Simulation summary

DFT (r2SCAN) run on amorphous gallium-zinc oxide (2:1 Ga:Zn), O atom (bonded to 2 Ga and 1 Zn at 1.82 to 2.03 Å) (the higher in coupling of 2 such), quenched structure 3, no defects (remark: such values missed their lab check; a learned potential made the glass) finished: C_Q(¹⁷O) = 5.72 MHz, electric field gradient asymmetry parameter = 0.02